Formula	Space group	Case	Functional	Remark	Result
disilicon dinitride oxide	Cmc2_1	(110) facet, 9.4 Å film	PBE	doubtful: it includes the strain energy of another functional's geometry	γ_surf 1.80 J/m^2
ordered In0.5Al0.5Sb	R3m	-	PET-OMat-S (machine-learned potential)	-	atomic volume 33.3 Å3/atom